crystal; symmetry; system; method; remark; result; lab value
monoclinic Al8N7P; Cm; -; DFT-r2SCAN; -; "a 21.34 angstrom; unit-cell parameter b 3.197 angstrom; c 5.548 angstrom"; -
tetragonal In4Cu15; P4/mmm; Pt at the Cu position (Pt_Cu) (site 2 of 6), Pt doping level: 3.33%; DFT-r2SCAN; -; "a 3.843 angstrom; c 17.86 angstrom; doped-site bond distance d_avg, averaged over the 12 nearest neighbours 2.738 angstrom; relative change in volume per atom 0.654 %"; -
orthorhombic InBi3Se6; Cmc21; -; DFT-HSE06; -; "a 11.67 angstrom; unit-cell parameter b 14.51 angstrom; c 6.932 angstrom; volumetric mass density 6.878 g/cm^3; average nearest-neighbor distance 2.710 angstrom; shortest nearest-neighbor distance 2.553 angstrom"; -
Sr2FeGa3; P63/mmc; Mn substituting for Fe, 1 in 6; DFT-PBEsol; not the ground state; "a 5.878 angstrom; c 8.492 angstrom; doped-site bond distance d_avg, averaged over the 6 nearest neighbours 2.657 angstrom; relative change in volume per atom 0.496 %"; -
La5In3O; Fmmm; -; DFT-r2SCAN; -; "a 12.16 angstrom; unit-cell parameter b 12.16 angstrom; c 15.02 angstrom"; -
hexagonal MoNb2Ta2P5; P-6m2; -; DFT-r2SCAN; -; "a 3.308 angstrom; c 16.45 angstrom"; -
tetragonal Pd3IrSc4; P4/mmm; -; DFT-r2SCAN; -; "a 3.220 angstrom; c 13.52 angstrom"; -
rhombohedral VNa3O3S; R3c; N at the S position (N_S), on 1 of 4 sublattice sites; DFT-r2SCAN; -; "a 8.468 angstrom; c 11.98 angstrom; avg. dopant–NN distance 1.802 angstrom; relative change in volume per atom -1.961 %"; -
MoAs; P3m1; Si substituting for As, 1 in 18; DFT-r2SCAN; -; "a 3.339 angstrom; c 3.329 angstrom; doped-site bond distance d_avg, averaged over the 6 nearest neighbours 2.525 angstrom; relative change in volume per atom -0.468 %"; -
monoclinic Ti3Nb2HfC6; C2/m; Si at the C position (Si_C) (site 2 of 2), on 1 of 18 sublattice sites; DFT-r2SCAN; -; "a 5.499 angstrom; unit-cell parameter b 9.517 angstrom; c 5.459 angstrom; doped-site bond distance d_avg, averaged over the 6 nearest neighbours 2.394 angstrom; relative change in volume per atom 2.882 %"; -
monoclinic Mn2La2CGe2; C2/m; -; DFT-PBEsol; -; "a 11.10 angstrom; unit-cell parameter b 4.076 angstrom; c 7.235 angstrom; volumetric mass density 7.178 g/cm^3; average nearest-neighbor distance 2.220 angstrom; β (conventional cell) 129.6 °"; -
Ta2VFe3; R-3m; -; DFT-r2SCAN; doubtful; "a 4.904 angstrom; c 11.90 angstrom"; -
Pt8Ni; I4/mmm; -; DFT-PBEsol; -; "a 8.232 angstrom; c 3.876 angstrom; volumetric mass density 20.48 g/cm^3; average nearest-neighbor distance 2.698 angstrom; shortest nearest-neighbor distance 2.683 angstrom"; -
D019 InTi3; -; Sn at the In position (Sn_In), on 1 of 6 sublattice sites; DFT-r2SCAN; -; "a 5.896 angstrom; c 4.767 angstrom; doped-site bond distance d_avg, averaged over the 12 nearest neighbours 2.936 angstrom; relative change in volume per atom -0.196 %"; -
hexagonal GaPdHf; P-62c; Li at the Pd position (Li_Pd) (10-fold site), on 1 of 12 sublattice sites; DFT-r2SCAN; -; "a 7.146 angstrom; c 6.915 angstrom; doped-site bond distance d_avg, averaged over the 10 nearest neighbours 2.761 angstrom; relative change in volume per atom -0.303 %"; -
tetragonal Si5CGe4; I-4; -; DFT-r2SCAN; -; "a 8.345 angstrom; c 5.303 angstrom"; -
tetragonal PdMo2V3; P4/mmm; -; DFT-r2SCAN; -; "a 3.078 angstrom; c 9.083 angstrom"; -
tetragonal Cu2Ni3Co; P4mm; -; DFT-r2SCAN; -; "a 2.473 angstrom; c 10.65 angstrom; volumetric mass density 9.226 g/cm^3; average nearest-neighbor distance 2.446 angstrom; shortest nearest-neighbor distance 2.427 angstrom"; -
tetragonal SnNi2U2; P4/mbm; Co at the Ni position (Co_Ni), Co doping level: 12.5%; DFT-PBEsol; -; "a 6.673 angstrom; c 4.002 angstrom; doped-site bond distance d_avg, averaged over the 9 nearest neighbours 2.708 angstrom; relative change in volume per atom -0.472 %"; -
hexagonal FeNi3; P63/mmc; -; DFT-r2SCAN; -; "a 4.977 angstrom; c 4.041 angstrom; volumetric mass density 8.887 g/cm^3; average nearest-neighbor distance 2.468 angstrom; shortest nearest-neighbor distance 2.461 angstrom"; -
rhombohedral Ga2PAs; R-3m; -; DFT-r2SCAN; -; "a 3.925 angstrom; c 39.03 angstrom; volumetric mass density 4.695 g/cm^3; average nearest-neighbor distance 2.376 angstrom; shortest nearest-neighbor distance 2.327 angstrom"; -
Ni2Zn3Ge; Fd-3m; Mn substituting for Ni, 1 in 8; DFT-r2SCAN; -; "a 10.82 angstrom; doped-site bond distance d_avg, averaged over the 12 nearest neighbours 2.616 angstrom; relative change in volume per atom 1.829 %"; -
rhombohedral Al8ZnNi6; R-3; Cd at the Al position (Cd_Al) (11-fold site), on 1 of 16 sublattice sites; DFT-r2SCAN; -; "a 6.956 angstrom; c 14.73 angstrom; doped-site bond distance d_avg, averaged over the 11 nearest neighbours 2.732 angstrom; relative change in volume per atom 1.463 %"; -
rhombohedral Al4PdSi; R-3m; Ge at the Al position (Ge_Al) (4-fold site), on 1 of 16 sublattice sites; DFT-r2SCAN; -; "a 4.246 angstrom; c 20.12 angstrom; doped-site bond distance d_avg, averaged over the 4 nearest neighbours 2.593 angstrom; relative change in volume per atom 0.136 %"; -
orthorhombic Y5Ge3; Fmmm; In at the Ge position (In_Ge) (9-fold site), on 1 of 12 sublattice sites; DFT-r2SCAN; -; "a 11.03 angstrom; unit-cell parameter b 11.09 angstrom; c 13.32 angstrom; doped-site bond distance d_avg, averaged over the 9 nearest neighbours 3.079 angstrom; relative change in volume per atom 1.125 %"; -
tetragonal Mg3CaBa2; P4/mmm; La at the Ca position (La_Ca), on 1 of 4 sublattice sites; DFT-r2SCAN; -; "a 4.221 angstrom; c 12.85 angstrom; doped-site bond distance d_avg, averaged over the 8 nearest neighbours 3.476 angstrom; relative change in volume per atom -0.030 %"; -
monoclinic WMgO4; C2/c; -; HSE06+D3; -; "a 6.243 angstrom; unit-cell parameter b 12.54 angstrom; c 4.829 angstrom; volumetric mass density 6.191 g/cm^3; average nearest-neighbor distance 1.846 angstrom; β (conventional cell) 129.4 °"; WMgO4 (P2/c): density 6.89 g/cm³
A15 IrCr3; -; -; DFT-r2SCAN; -; a 4.605 angstrom; a = 4.668 Å (A15)
Ta3Nb2C5; Immm; -; DFT-r2SCAN; -; "a 3.158 angstrom; unit-cell parameter b 4.475 angstrom; c 15.80 angstrom; volumetric mass density 11.73 g/cm^3; average nearest-neighbor distance 2.229 angstrom; shortest nearest-neighbor distance 2.224 angstrom"; -
orthorhombic RhNb; Pmma; Co at the Rh position (Co_Rh) (site 2 of 2), on 1 of 12 sublattice sites; DFT-r2SCAN; -; "a 13.62 angstrom; unit-cell parameter b 2.838 angstrom; c 4.815 angstrom; relative change in volume per atom -0.851 %"; -
monoclinic Ga3Cu4ScO8; P2/m; Si at the Ga position (Si_Ga) (site 3 of 3), on 1 of 6 sublattice sites; DFT-r2SCAN; -; "a 5.216 angstrom; unit-cell parameter b 3.017 angstrom; c 11.47 angstrom; doped-site bond distance d_avg, averaged over the 6 nearest neighbours 1.842 angstrom; relative change in volume per atom -0.583 %"; -
tetragonal Ni2TiSi2; I4/mmm; Al at the Si position (Al_Si), Al doping level: 5.56%; DFT-r2SCAN; -; "a 3.594 angstrom; c 9.909 angstrom; doped-site bond distance d_avg, averaged over the 5 nearest neighbours 2.301 angstrom; relative change in volume per atom 0.562 %"; -